1. MgCdGa4O8 in R3m, rhombohedral: MACE-MPA-0 (machine-learned potential) Hill-averaged shear modulus GH 55.95 GPa, Young's modulus (Voigt–Reuss–Hill average) 149.9 GPa, stiffness matrix element C11 252.0 GPa, stiffness matrix element C12 122.3 GPa, stiffness matrix element C13 99.71 GPa, stiffness matrix element C33 252.7 GPa